{"compound": "AlN", "system": "germanium at the aluminum position neighboring zirconium at the aluminum position, charge -1, spin 1/2, about Cs symmetry, nucleus: Al with 4 N at 1.87 to 1.90 Å, 3.01 Å from the atom with the most spin, mean of 2 alike", "method": "PBEsol on HSE06 geometries", "remark": "the isotropic part lacks core polarization", "a_iso(²⁷Al) [MHz]": 11.9, "²⁷Al dipolar hyperfine coupling b (A∥ = a_iso + 2b) [MHz]": 1.11}